First-principles data

Ga7P5As2 in R3m, #160; DFT (PBE); ΔEf: -0.39 eV/atom
NaPS3 in C2/m, #12; PET-OMat-S (machine-learned potential); ΔEf: -0.59 eV/atom
2H-carborundum, initially wurtzite; PET-MAD-S 1.6+D3(BJ) (machine-learned potential); ΔEf: -0.35 eV/atom [measured: SiC (phase not stated): formation enthalpy = -65.3 kJ/mol (298 K, marked uncertain)]
YNi2B2C in I4/mmm; rSCAN (remark: doubtful: it includes the strain energy of another functional's geometry); ΔEf: -0.59 eV/atom